When B absorbed interstitially just under the (110) surface of Mo (1.8 B atoms/nm², lowest-energy site within 2.15 Å below the surface) is calculated with rev-vdW-DF2, the largest shift in a host atom's position is 0.86 Å and the lattice distortion energy of the host is 1.74 eV.
When interstitially dissolved Cl in the subsurface region of NiSi(111) terminated by Ni and Si (axes b < a < c, 1.3 Cl atoms/nm², most stable site 2.15 to 4.3 Å deep) is calculated with rev-vdW-DF2 (remark: a whole plane shifted sideways, so it may depend on the slab's size; metastable, as a structure with a displaced host atom lies over 1 eV lower), the largest shift in a host atom's position is 1.25 Å and the lattice distortion energy of the host is 5.16 eV.
When the transition state for inward diffusion of H at Al$_3$Sc(111) with mixed Al/Sc termination (the most weakly bound atom of an adsorbed layer of 10.3 H atoms/nm² (9 per cell), with the others left on the surface, between its most stable site up to 2.15 Å deep and that 2.15 to 4.3 Å deep) is calculated with rev-vdW-DF2, the maximum host-atom displacement induced by all H atoms in the cell is 0.25 Å and the substrate deformation energy per supercell caused by all its H atoms is 0.55 eV.
When the transition-state structure for N diffusing into the Ir(111) slab (N coverage 5.2 nm⁻² (3 per cell), least strongly bound atom between its lowest-energy surface and subsurface (depth ≤ 2.15 Å) sites, others stay on the surface) is calculated with rev-vdW-DF2, the maximum host-atom displacement induced by all N atoms in the cell is 0.57 Å and the substrate deformation energy per supercell caused by all its N atoms is 2.31 eV.
When Cl adsorbed on Rh(100) (1.7 × 10¹⁴ Cl atoms/cm², lowest-energy position) is calculated with rev-vdW-DF2, the largest shift in a host atom's position is 0.05 Å and the lattice distortion energy of the host is 0.07 eV.
We ran rev-vdW-DF2 on the transition state for diffusion of H into the Si-terminated tetragonal WSi2(112) surface (the most weakly bound atom of an adsorbed layer of 9.7 H atoms/nm² (8 per cell), with the others left on the surface, between its most stable site up to 2.15 Å deep and that 2.15 to 4.3 Å deep) and found that its maximum host-atom displacement induced by all H atoms in the cell is 0.38 Å and its substrate deformation energy per supercell caused by all its H atoms is 0.66 eV.
We ran rev-vdW-DF2 on subsurface interstitial O under the Al/Ni-terminated NiAl(110) surface (1.4 O atoms/nm², most stable site up to 2.15 Å deep) and found that its largest shift in a host atom's position is 0.32 Å and its lattice distortion energy of the host is 1.00 eV.
We ran rev-vdW-DF2 on subsurface interstitial H under the Cu(110) surface (1.8 H atoms/nm², most stable site 2.15 to 4.3 Å deep) and found that its largest shift in a host atom's position is 0.06 Å and its lattice distortion energy of the host is 0.06 eV.